We ran r2SCAN on B3 N4 Ti1 (#6) (remark: without LO-TO splitting) and found that its highest zone-center phonon is 1234 cm⁻¹.